- RuCuAg in I4mm: PBEsol atomic volume 13.8 Å³/atom
- Pb8S7Se in P2/m, -0.75% biaxial strain in the (001) plane: r2SCAN atomic volume 26.8 Å³/atom